formula  space group  functional  energy separation ΔE to the next valence band [eV]
InGeAsS  P3m1  r²SCAN+rVV10  0.82
RbPrCr2O8  P-3m1  r²SCAN  0.01
Cs2TiTeSe2  Cmcm  r²SCAN+rVV10  0.04
TiCoOsAl  F-43m  r²SCAN  0.00
CsHS3  P21  r²SCAN+rVV10  0.00
RbZn4P3  P4/mmm  r²SCAN  0.00
HgBeS2  Pna21  r²SCAN  0.00
C22H12S  P21  r²SCAN+rVV10  0.00
Tl4PbU3O12  Im-3m  r²SCAN  0.37
C14H18Cl2N2PdS2  P21/c  r²SCAN+rVV10  0.00
Ra4TeSe3  Pmmm  r²SCAN+rVV10  0.00
double perovskite Ba2ZnMoO6  -  r²SCAN  0.00
NaInSn2Br6  P1  r²SCAN+rVV10  0.09
Tl3La3ZrS8  R-3m  r²SCAN+rVV10  0.28
SmO(OH)  P21/m  r²SCAN  0.34
C9H16N2O6  Cc  r²SCAN+rVV10  0.00
Cs3CaSn2Br9  P-3m1  r²SCAN+rVV10  1.76
CsAlCr2O8  C2/m  r²SCAN  0.23
NaSi2BO6  C2/c  r²SCAN  0.14
C8H4Cu3IN8  C2/m  r²SCAN+rVV10  0.01
Hg2BrF2  P-1  r²SCAN+rVV10  0.06
Ba3CdGe2O8  P-3m1  r²SCAN  0.00
Sr3Ge2P4  P21/c  r²SCAN+rVV10  0.12
Rb8As2Te  Immm  r²SCAN+rVV10  0.00